DFT results

When a surface Ni atom (bonded to 6 Al and 4 Ni, and to Si of the adsorbate; 0.1 Å below the adsorbate-free surface's top heavy atom) beside reacted SiH(NMe2)3 (split into C6H18N3Si (on Al and Ni) and H (on Ni)) on clean NiAl(110) (adsorbate coverage of 1.08 per nm²) is calculated with r2SCAN+rVV10 (remark: other products may be lower), the Ni-Al bond length (min) is 2.43 Å, the longest Ni-Al bond distance is 2.53 Å, the shortest Ni–Ni bond is 2.79 Å, the upper end of the Ni–Ni bond-length range is 3.03 Å and the Ni(surface)-Si(adsorbate) bond distance is 2.19 Å. When acidic Al–O hydrolysis (cluster: Al(OH)F(H2O)-OAl(OH)2(H2O), model for: Al2O3, etchant: aq. H3O⁺) (microsolvated by 3 additional H2O, c(etchant) = 1 mol/L, bond hydrolysis) is calculated with r2SCAN-D4/SMD//B3LYP-D4 (remark: this method missed its lab check; includes the metal's uptake of water; the metal may hold too few waters; forms with a further bridge, which can be much lower, were left out), the Gibbs free energy of the reactant complex relative to the separated reactants at 25 °C is -63.0 kJ mol⁻¹, the relative Gibbs free energy of the Al–O cleavage TS at 25 °C (separated reactants = 0) is -8.4 kJ mol⁻¹ and the G_rel of the product complex (25 °C, reference: infinitely separated reactants) is -22.1 kJ mol⁻¹. When NiO adsorbed on Ni(111) is calculated with optB88-vdW//rev-vdW-DF2 (remark: the same calculation in rev-vdW-DF2 missed its lab check on binding energies), the harmonic free energy of adsorption at 10 Pa and 200 °C is -2.79 eV, the harmonic free energy of adsorption at 10 Pa and 300 °C is -2.54 eV and the harmonic free energy of adsorption at 10 Pa and 400 °C is -2.28 eV. When gaseous MoCl3(OtBu) (name: (tert-butoxo)trichloromolybdenum) is calculated with binary-encounter-Bethe (BEB) theory on Hartree-Fock orbitals with an ωB97M-V threshold (remark: not checked against measurements; Hartree-Fock's electronic state may differ from DFT's), the total electron-impact ionization cross section Q_ion(70 eV) is 23.6 Å², the total electron-impact ionization cross section Q_ion(100 eV) is 23.3 Å², the total electron-impact ionization cross section Q_ion(200 eV) is 18.7 Å², the total electron-impact ionization cross section Q_ion(500 eV) is 11.1 Å² and the total electron-impact ionization cross section Q_ion(1000 eV) is 6.74 Å². We ran CCSD(T)//ωB97X-D3(BJ) on the gas-phase dissociative ionization e⁻ + BHMeCl → BHCl⁺ + CH3 + 2 e⁻ (remark: not checked against measurements) and found that its thermochemical threshold at 0 K is 12.01 eV. When Mg2Ni3Si Laves phase (r2SCAN-optimized geometry) is calculated with LAK + Boltzmann transport with a constant relaxation time (remark: the same calculation in r2SCAN missed its lab check on Hall coefficients for a constant mean free path; a component's sign depends on the scattering that is assumed; so anisotropic that a polycrystal's value can lie far from the mean), the initial slope dρ_H/dB of the ordinary Hall resistivity for B ∥ a at 295 K (negative if electron-like) is -1.81 ×10⁻¹⁰ m³/C, the low-field ordinary Hall coefficient RH at 295 K for B ∥ c is 2.44 ×10⁻¹⁰ m³/C and the ordinary RH at 295 K (low-field limit, directional average, negative if electron-like) is -0.396 ×10⁻¹⁰ m³/C. We ran HSE06+rVV10 on r2SCAN+rVV10 geometries on lone potassium adatom on suspended monolayer 1H-WS2 with one W and three of its coordinating S atoms missing, cut from the upper surface (remark: the same calculation in r2SCAN+rVV10 missed its lab check) and found that its binding energy at the most stable site, relative to the free atom (positive = bound) is 2.81 eV, its transition-state energy relative to the isolated atom, for passage through the sheet is 0.51 eV, its most favourable site energy, adatom on the perfect sheet taken as zero is -1.41 eV and its transition-state energy for passing through the sheet, relative to an adatom on the pristine sheet is 1.91 eV. When the Sb(Ga) defect in gallium(III) nitride (charge +1, spin 1/2, about C3v symmetry, nucleus: Ga with 4 N at 1.95 Å, 3.05 Å from the atom with the most spin) is calculated with PBEsol on HSE06 geometries, the e²qQ/h for ⁶⁹Ga is 1.32 MHz and the local spin population from Voronoi analysis is 0.002 electrons. When a freestanding (001)-oriented HfO2 thin film 6 cation layers thick, cut from the ferroelectric orthorhombic Pca2_1 phase (polar axis along c, 1×2 supercell (52 Å²) with 2 OH⁻ adsorbed on the positive surface and 2 H⁺ on the negative surface, 2 Sm substituting for Hf and 1 oxygen vacancy, dopants in the outermost cation layer of the negative polar surface) is calculated with r2SCAN on r2SCAN+rVV10 geometries (remark: not checked against measurements), the solution energy (taking up bixbyite Sm2O3 and giving off monoclinic HfO2) is -0.512 eV per Sm. When the gas-phase dissociative ionization e⁻ + Ga(C5Me5)Me → GaMe⁺ + C5Me5 + 2 e⁻ is calculated with PBE0-D3(BJ)//ωB97X-D3(BJ) (remark: not checked against measurements), the thermochemical threshold at 0 K is 8.82 eV. When one impact of a neutral 5 eV F atom on bare m-HfO2(-111) surface (incident along the normal, aimed at a point 0.1 Å from the highest Hf atom, on a line that passes 1.69 Å from O at the top and 0.10 Å from Hf 0.9 Å below the top, slab at 0 K, at the moment of the greatest force on the projectile) is calculated with RPBE on r2SCAN geometries (remark: not checked against measurements; one trajectory, not a mean), the potential energy referenced to the undisturbed surface and a distant projectile is 4.74 eV. We ran rev-vdW-DF2//r2SCAN+rVV10 on the reaction CF3C2H4SH → C3H4F3S* + H* (by S-H scission) on clean (0001) facet of Ru (surface cell area 1.01 nm²) (remark: not checked against measurements) and found that its reaction energy from the separated reactants to the adsorbed products is -2.95 eV. We ran r2SCAN+rVV10 on Gd–Ge co-doped polar o-phase ZrO2 (Pca2_1) with Gd on 6.25% and Ge on 3.12% of cation sites, compensated by vacancies on 1.56% of O sites (σ = 0, Zr29Gd2GeO63 SQS (one configuration), monodomain, direction 1 = longest axis, direction 3 = +P defined from the fluorite structure) (remark: not checked against measurements; functionals disagree widely) and found that its e33 is -1.19 C/m². We ran r2SCAN + Boltzmann transport on Si3N4/Al(111) interface with fcc Al and a thin melt-quenched Si3N4 layer (layer atom density 51 per nm², sample mean (N = 2), simulation cell area 111 Å²) (remark: this method missed its lab check; a learned potential made the layer) and found that its non-specularity 1 − p of electron scattering (0 if specular) is 0.909 and its surface-scattering contribution to the resistivity–thickness product per surface, thick-film limit is 8.61 μΩ cm nm. We ran PBEsol ΔSCF on r2SCAN+rVV10 geometries on a C atom (in C3H8ClOSi; bonded to 2 H, C and Si) of the adsorbed product of the step O-Si(nPr)Cl2* + H2O → O-Si(nPr)Cl(OH)* + HCl (earlier: Si(nPr)Cl3 binds at O-H and loses Cl as HCl) on OH-terminated amorphous SiO2 (4.1 OH nm⁻²) (adsorbate coverage of 0.69 per nm²) (remark: its lab check passed, but had no case like this; one small patch, and a learned potential made the glass; the surface is metastable, as it has a lower form; the product may have lower forms) and found that its C 1s core-electron binding energy (CEBE) from the adsorbate-free substrate's vacuum level on a scale anchored to one measured line is 290.05 eV. When the band of the rock of NH2 bonded to Al (mixed with the wag of NH2 bonded to Al; rock of NH3 bonded to Al; the highest in wavenumber of 3 such; 5 modes per cell) on AlN(0001) with three NH2 and one NH3 per four surface Al atoms (one adsorbate on each) (1.0 nm² surface cell) is calculated with DFT-PBEsol (remark: the slab has an unscreened polarization field), the intensity-weighted band center in the harmonic approximation is 822 cm⁻¹. When lanthanum ditelluride [Pma2] (r2SCAN-relaxed structure, b < a < c) is calculated with r2SCAN + Boltzmann transport with a constant mean free path (remark: not checked against measurements; without dispersion, so weakly bound layers or chains may lie too far apart; its Fermi surface is small, so slight doping could change this greatly), the transverse orbital magnetoresistance Δρ/ρ at Bλ = 100 T nm (averaged over three axes) is 8.0 %, the transverse orbital magnetoresistance Δρ/ρ at Bλ = 1000 T nm (averaged over three axes) is 200 %, the orbital LMR at B × MFP = 100 T nm (mean of three axes) is 0.27 % and the orbital LMR at B × MFP = 1000 T nm (mean of three axes) is 2.7 %. We ran LAK on r2SCAN geometries on a Zn atom (bonded to 4 O; 3.11 Å from the defect) at interstitial H (charge -1; as H on metal; nearest metals Zn at 1.8 Å, In at 1.9 Å, Ga at 2.9 Å, Zn at 3.1 Å and In at 3.1 Å) in amorphous In-Ga-Zn-O (In:Ga:Zn = 3:2:1) (remark: such values missed their lab check; a learned potential made the glass; usually not the lowest form at this charge) and found that its ⁶⁷Zn quadrupole coupling C_Q (eQV_zz/h) is 18.3 MHz. When the V(Pd) defect in dipalladium silicide [P-62m] (Pd 3g site) is calculated with LAK + defect scattering theory (remark: not checked against measurements; the crystal distorts easily, so it may depend on the cell), the Tr(Δρ0)/(3c) (c → 0) is 10.6 μΩ cm per at.%. When wurtzite GaN with 8.33% Sr and 8.33% Ge on the cation sublattice (fully relaxed, single Ga40Sr4Ge4N48 SQS, single domain) is calculated with DFT-PBEsol (remark: not checked against measurements), the e33 is 0.89 C/m², the e31 is -0.28 C/m², the e15 is -0.33 C/m² and the effective piezoelectric stress coefficient e31,f of a clamped film is -0.55 C/m². We ran DFT (r2SCAN) on an O atom (neighbours Ga at 1.80 Å (which has 4 O), In at 2.12 Å (6 O), In at 2.16 Å (5 O); 5.28 Å from the defect) at an O vacancy holding one H (charge 0; as H on metal; the missing O was bonded to 2 In and 2 Ga; nearest metals Ga at 2.0 Å, In at 2.3 Å, Ga at 2.4 Å, In at 2.4 Å and Ga at 3.4 Å) in amorphous In-Ga-O with In:Ga = 3:1 (remark: not checked against measurements; a learned potential made the glass; it may ionize in a larger cell; this form is never the stable one in HSE06) and found that its ¹⁷O isotropic hyperfine coupling constant is -55.5 MHz, its ¹⁷O HFC tensor principal value of least magnitude is -45.1 MHz, its ¹⁷O hyperfine principal value (intermediate in magnitude) is -45.4 MHz and its ¹⁷O hyperfine principal value (largest in magnitude) is -76.0 MHz. When the decomposition of adsorbed SiH2N(C(CH3)(NCH(CH3)2))(CH(CH3)2) to adsorbed SiHN(C(CH3)(NCH(CH3)2))(CH(CH3)2) and adsorbed H on Co(0001) is calculated with rev-vdW-DF2 (remark: not checked against measurements), the surface reaction energy ΔE, each adsorbate in its own cell is -0.19 eV. When the gas-phase ion-pair dissociation e⁻ + SnHBr2 → SnHBr⁺ + Br⁻ + e⁻ is calculated with CCSD(T)//ωB97X-D3(BJ) (remark: not checked against measurements), the thermochemical threshold at 0 K is 7.59 eV. When the H(i) defect in beta-trisilicon tetranitride (charge state +1, free-carrier scattering neglected, defect concentration 1 × 10²⁰ cm⁻³, directionally averaged) is calculated with r2SCAN + T-matrix and Boltzmann transport (remark: this method missed its lab check on dopants that give free carriers; the defect's scattering is probably a little low; this method makes the pure crystal's conductivity far too high), the thermal resistivity increment ΔW (300 K) is 0.76 m K/kW. When an In atom (with a share of the trapped electrons; neighbours O at 2.07, 2.21, 2.29 and 2.32 Å; nearest metal Zn at 2.80 Å; 1.55 Å from the defect) at an O vacancy (charge 0; the missing O was bonded to 2 In and 2 Zn; nearest metals In at 1.6 Å, In at 1.9 Å, Zn at 2.4 Å, Zn at 3.1 Å and Ga at 3.6 Å) in low-density a-InGaZnO4 model with ρ = 5.53 g·cm⁻³ is calculated with r2SCAN ΔSCF (remark: not checked against measurements; a learned potential made the glass), the In 3d core-level binding energy shift relative to the In average in the defect-free film is -0.52 eV. When polar orthorhombic (Pca21) HfO2 with Ce on 6.25% of the cation sites, with the dopants filling adjacent cation planes in turn, normal to the polar phase's b axis (stress-free, Hf30Ce2O64 cell, uniform polarization reversal with oxygen crossing the cation planes, through Pbcm) is calculated with DFT-PBEsol (remark: not checked against measurements), the ferroelectric switching barrier is 171.2 meV per formula unit, the ΔE between final and initial polarization states, E_final − E_initial, with dopants kept on their original sites is -0.1 meV per formula unit and the spontaneous polarization Ps (half the switched charge along c) is 69.0 μC/cm². We ran r2SCAN+rVV10 on the reaction AsH3(g) → AsH2* + H* (dissociative adsorption) at the two atoms of one dimer (bare Si and bare Si) on clean Si0.25Ge0.75(001)-2×1, strained to the lattice of Si (−3.0%) (2.36 nm² cell) (remark: one random arrangement of the alloy) and found that its As–Si distance for the bond formed in the reaction, in the product is 2.38 Å and its H–Si distance for the bond formed in the reaction, in the product is 1.49 Å. When hydrolytic Si–Cl scission in SiH3-Cl by H3O⁺ under acidic aqueous conditions (associative attack at 1 molar etchant, with 3 more water molecules included explicitly) is calculated with DLPNO-CCSD(T)/CBS//B3LYP-D4 plus ωB97M-V/SMD solvation (remark: this method missed its lab check; probably too high, as the hydronium must stay beside the bond), the effective activation Gibbs energy at 25 °C (maximum rise above the lowest preceding minimum, reactants included) is 73.0 kJ mol⁻¹ and the log10 of the reaction rate per bond in 1/s from the Eyring equation at 25 °C with 1 M etchant is 0.0. We ran r2SCAN+rVV10 on rescaled rev-vdW-DF2 geometries on one Al atom in Rh(110) (substitutional site, top surface layer) (remark: the same calculation in rev-vdW-DF2 missed its lab check on pure metals) and found that its formation energy of substitutional Al on the Rh site (referenced to the elemental solids) is -2.46 eV. When HCl on clean IrO2(110) (undissociated, 0.83 molecules/nm²) is calculated with r2SCAN+rVV10 (remark: the search probably missed a loosely bound state; distant slab atoms move, so it may depend on the cell's size; the thin slab distorts; at best metastable, as a reacted form is lower in r2SCAN+rVV10; a bond of the surface opens), the Bader charge on the adsorbate (net, positive for electron loss) is -0.01 e and the ΔΦ is 0.61 eV. When a 7-layer stack of WS2 in AbA BcB CaC AbA BcB CaC AbA stacking (sites lettered from the bottom, anions in capitals) is calculated with rev-vdW-DF2 with spin-orbit coupling (remark: not checked against measurements), the average electrostatic potential at the atoms of layer 2 relative to those of layer 1 (layers numbered from the bottom) is -51.8 mV, the average electrostatic potential at the atoms of layer 3 relative to those of layer 2 (layers numbered from the bottom) is -60.6 mV, the average electrostatic potential at the atoms of layer 4 relative to those of layer 3 (layers numbered from the bottom) is -60.7 mV, the average electrostatic potential at the atoms of layer 5 relative to those of layer 4 (layers numbered from the bottom) is -60.7 mV, the average electrostatic potential at the atoms of layer 6 relative to those of layer 5 (layers numbered from the bottom) is -60.8 mV and the average electrostatic potential at the atoms of layer 7 relative to those of layer 6 (layers numbered from the bottom) is -68.5 mV. We ran RPBE//PBE0-D3(BJ) on the gas-phase reaction SiH2Cl2 → SiCl2 + H2 (remark: not checked against measurements) and found that its ΔH_rxn at 298 K is 117.5 kJ mol⁻¹.